[r2SCAN+rVV10] O4PbZr (I4_1md), (110) slab, film 9.8 angstroms in thickness: IP = 8.0 eV